We ran DFT-PBEsol on a Co-for-In substitution (site 1 of 2) in cubic indium oxide (substituted fraction x = 1/16) and found that its net magnetic moment of the simulation cell (spin only) is 4 μB and its largest atomic spin magnetic moment is 2.934 μB.
We ran hybrid DFT (HSE06) on a Mn-for-Fe substitution in Mg2FeTaO6 (space group R3, rhombohedral) (substituted fraction x = 1/4) (remark: not the ground state; doubtful: the cell isn't fully relaxed) and found that its substitution energy is -0.06 eV.
When ordered Ba0.5Sr2.5Ti2O7 (space group Cmmm, orthorhombic) is calculated with DFT (r2SCAN), the electron effective mass is 0.65 m₀.
We ran DFT (r2SCAN) on Ti4Si2CdSb5 (space group Amm2, orthorhombic) (middle dopant pair) and found that its density of states N(E) averaged over approximately E_F ± 0.4 eV is 0.537 states/eV per atom and its defect pairing energy (negative when pairing is favourable) is 0.243 eV.
When HfTiMnRh (space group P4mm) is calculated with PET-OMat-S (machine-learned potential), the elastic stiffness c44 is 57.44 GPa, the Hill-averaged Poisson ratio is 0.321, the polycrystalline longitudinal sound velocity is 5.097 km s⁻¹, the aggregate shear-wave velocity V_S is 2.616 km s⁻¹ and the elastic Debye temperature θ_D is 351.6 K.
We ran hybrid DFT (HSE06) on the (110) face of SrCoTeO5 (space group C2/c, monoclinic) (slab thickness = 10.4 Å) and found that its CBM depth below vacuum is 2.94 eV.
When a neutral B interstitial in Y2Rh3Si (space group R-3m) (24-atom cell) is calculated with DFT (r2SCAN), the maximum host-atom displacement is 0.609 Å.
When Nb2VS6 (space group Cm, monoclinic) is calculated with PET-OMat-S (machine-learned potential) (remark: doubtful: it includes the strain energy of another functional's geometry), the ΔH_f is -0.95 eV/atom.
When a La-for-Y substitution in Y2Rh3Ge (space group R-3m, rhombohedral) (substituted fraction x = 1/8) is calculated with r2SCAN+SOC, the substitution energy is 0.26 eV.
When the (100) surface of CaRh2GaGe (space group I4mm) (6.2 Å film) is calculated with DFT-PBEsol, the density of states N(E) averaged over approximately E_F ± 0.2 eV is 0.640 states/eV per atom.
When the (10-11) surface of Ti2In2N (space group R-3m) (10.8 Å film) is calculated with r2SCAN+rVV10, the density of states N(E) averaged over approximately E_F ± 0.2 eV is 0.633 states/eV per atom.
We ran hybrid DFT (HSE06) on orthorhombic PtSi (space group Pnma) and found that its density of states N(E) averaged over approximately E_F ± 0.4 eV is 0.200 states/eV per atom.
When an In-for-Ag substitution in AgCuAu2Sn2 (space group C2/m, monoclinic) (substituted fraction x = 1/6) is calculated with DFT (r2SCAN), the substitution energy is 0.06 eV.
When Ca2AgInSe4 (space group I-42m, tetragonal) is calculated with PET-MAD-S 1.6 (machine-learned potential), the ΔH_f is -1.24 eV/atom.
We ran MACE-MPA-0 (machine-learned potential) on Zn3HgS2Se2 (space group C2) and found that its G_H is 23.90 GPa, its Young's modulus (Voigt–Reuss–Hill average) is 62.95 GPa, its highest zone-center phonon frequency of the computed cell is 276.6 1/cm, its mixing enthalpy with respect to I-42d Hg2SSe and I-42d Zn2SSe is 11.14 meV per atom, its Hill-averaged Poisson ratio is 0.317 and its polycrystalline longitudinal sound velocity is 4.036 km s⁻¹.
When the (11-20) face of strontium hexafluorotitanate (space group R-3m, rhombohedral) (slab thickness = 3.6 Å) is calculated with hybrid DFT (HSE06), the calculated E_g (direct) is 7.003 eV.
We ran DFT (r2SCAN) on Mg5Ni (space group P4/mmm, tetragonal) and found that its ΔH_f is -0.02 eV/atom.
We ran r2SCAN+rVV10 on Se substituting for As (site 2 of 5) in InAl5As5Sb (space group Pm) (1 in 20) and found that its substitution energy is 0.52 eV.
When Bi substituting for Si in WSi (space group P4/nmm) (1 in 16) is calculated with DFT (r2SCAN), the length of lattice vector a is 3.201 Å, the unit cell dimension c is 5.623 Å, the average distance from the dopant site to its 14 nearest neighbors is 2.890 Å and the atomic volume change ΔΩ/Ω_0 is 2.921 %.
We ran hybrid DFT (HSE06) on a neutral Ag antisite on the Ca site in CaAg2 (space group Imma, orthorhombic) (24-atom supercell) and found that its density of states N(E) averaged over approximately E_F ± 0.4 eV is 0.331 states/eV per atom.
When the (010) face of Rb2WF4Cl2 (space group C2/m, monoclinic) (slab thickness = 6.2 Å) is calculated with hybrid DFT (HSE06) (remark: doubtful: this k-mesh is coarse for a metal), the ionization potential is 3.55 eV.
We ran r2SCAN+rVV10 on a Nb-for-Mo substitution in TiMoNi2Al4 (space group Pmm2, orthorhombic) (substituted fraction x = 1/4) and found that its density of states N(E) averaged over approximately E_F ± 0.4 eV is 0.648 states/eV per atom.
When the (0001) face of Cs2TaBr6 (space group P-3m1, trigonal) (slab thickness = 12.5 Å) is calculated with WC, the density of states N(E) averaged over approximately E_F ± 0.2 eV is 1.032 states/eV per atom.
When a neutral missing vanadium atom in NiSe2V2O10 (space group P-1, triclinic) (30-atom supercell) is calculated with DFT (r2SCAN), the net magnetic moment of the simulation cell (spin only) is 3 μB and the largest atomic spin magnetic moment is 1.147 μB.
We ran MS0 on an As-for-S substitution (next to 1 Ag, 1 Ge and 2 Rh) in AgRhGeS4 (space group Imma, orthorhombic) (substituted fraction x = 1/16) (remark: doubtful: the moment doesn't fit the electron count, so bands are partly filled on this k-mesh) and found that its calculated widest gap in the density of states around E_F is 0.499 eV and its calculated E_gap (HOMO-LUMO) is 0.000 eV.
We ran hybrid DFT (HSE06) on neutral interstitial As in In3PAs2 (space group P-3m1, trigonal) (24-atom supercell) (remark: doubtful: a label or description may not fit the structure that was computed) and found that its density of states N(E) averaged over approximately E_F ± 0.4 eV is 0.282 states/eV per atom.
We ran DFT (r2SCAN) on the (11-20) face of HfZr2S6 (space group P-3m1, trigonal) (slab thickness = 7.0 Å) and found that its specific surface energy is 0.13 J m-2.
We ran DFT-PBEsol on Ti3V3Pt2 (space group R32) and found that its volume is 14.4 A^3/atom.
When SrAs2Se3S (space group P1, triclinic) is calculated with TM, the electron effective mass is 0.28 m₀.
When the (001) surface of Mg5Ga2 (space group C2/c) (11.3 Å film) is calculated with HSE12s, the density of states N(E) averaged over approximately E_F ± 0.2 eV is 0.349 states/eV per atom.
Experiment gives undoped CaF2 (fluorite, Fm-3m) a band gap of 12.2 eV (low temperature). When K substituting for Ca in CaF2 (space group Fm-3m) (12.5% K) is calculated with hybrid DFT (HSE06) (remark: doubtful: the cells may be in different spin or electronic states, so their differences needn't come from the stated change), the calculated widest gap in the density of states around E_F is 9.315 eV.
When BaSrIrAl (space group Cm, monoclinic) is calculated with DFT (r2SCAN), the volume is 35.2 A^3/atom.